First-principles data

Ba3SrPa2O9 (C2, No. 5) / r²SCAN shifted to the HSE06 gap+SOC / direct optical absorption onset E_onset at 1 μm⁻¹ 5.44 eV / computed offset of the absorption onset above the band gap 0.62 eV / direct optical absorption onset E_onset at 10 μm⁻¹ 6.09 eV / direct optical absorption coefficient α at λ = 589 nm 0.00 per μm / theoretical maximum power conversion efficiency of a 0.5 μm thick solar cell from direct absorption 0.0 %